Simulation summary

Task: estimate the DFT (PBEsol) result for the (11-20) surface of FeCoPt in P3m1 (6.6 Å film).
Answer: mean nearest-neighbour distance 2.396 Å, distance between the top and bottom atomic planes of the slab 5.305 Å and min. internuclear distance 2.277 Å

Q: What does DFT (PBEsol) give for a (111) film of Ir (about 11 Å thick, with palladium in place of the outermost iridium)?
A: The mean nearest-neighbour distance is 2.683 Å, the height difference Δz between the highest and lowest atoms is 8.826 Å and the separation between a replacement atom and the closest atom in the rest of the thin film is 2.742 Å.

Task: estimate the DFT (PBE) result for the (010) ordered RuP0.5As0.5 surface in Pmc21, #26 (6.5 Å thick layer).
Answer: mean nearest-neighbour distance 2.259 Å, distance between the top and bottom atomic planes of the slab 5.220 Å and min. internuclear distance 2.182 Å

Q: What does DFT (PBE) give for the (001) Ta2ZrC3 surface in Immm, #71 (14.5 Å thick layer)?
A: The mean nearest-neighbour distance is 2.226 Å, the distance between the top and bottom atomic planes of the slab is 12.98 Å and the min. internuclear distance is 2.120 Å.

Task: estimate the DFT (PBEsol) result for the (11-20) surface of NaSbTe2 in R-3m (10.9 Å film).
Answer: mean nearest-neighbour distance 2.996 Å, distance between the top and bottom atomic planes of the slab 8.706 Å and min. internuclear distance 2.865 Å

Task: estimate the DFT (PBEsol) result for a (001) film of NiSi (about 11 Å thick, with titanium in place of the outermost nickel).
Answer: mean nearest-neighbour distance 2.286 Å, height difference Δz between the highest and lowest atoms 10.16 Å and separation between a replacement atom and the closest atom in the rest of the thin film 2.527 Å

Task: estimate the DFT (PBEsol) result for the (001) surface of B19 TiPt in Pmma (19.3 Å film).
Answer: mean nearest-neighbour distance 2.702 Å, distance between the top and bottom atomic planes of the slab 17.19 Å and min. internuclear distance 2.662 Å

Q: What does DFT (PBEsol) give for a (010) film of LaBO3 (about 8 Å thick, with sulfur in place of the outermost oxygen)?
A: The mean nearest-neighbour distance is 1.633 Å, the height difference Δz between the highest and lowest atoms is 8.300 Å and the separation between a replacement atom and the closest atom in the rest of the thin film is 1.802 Å.

Q: What does DFT (PBE) give for the (101) CuAl2-type CrSb2 surface in I4/mcm, #140 (10.8 Å thick layer)?
A: The mean nearest-neighbour distance is 2.753 Å, the distance between the top and bottom atomic planes of the slab is 9.262 Å and the min. internuclear distance is 2.713 Å.

Task: estimate the DFT (PBE) result for the (11-20) BiNaF4 surface in R-3m, #166 (6.2 Å thick layer).
Answer: mean nearest-neighbour distance 2.289 Å, distance between the top and bottom atomic planes of the slab 3.961 Å and min. internuclear distance 2.228 Å

Task: estimate the DFT (PBEsol) result for the (010) NiPtGe2 surface in P21/m, #11 (5.4 Å thick layer).
Answer: mean nearest-neighbour distance 2.357 Å, distance between the top and bottom atomic planes of the slab 3.576 Å and min. internuclear distance 2.297 Å

Q: What does DFT (PBE) give for the (001) surface of MoAl12 in Im-3 (11.4 Å film)?
A: The mean nearest-neighbour distance is 2.705 Å, the distance between the top and bottom atomic planes of the slab is 10.09 Å and the min. internuclear distance is 2.634 Å.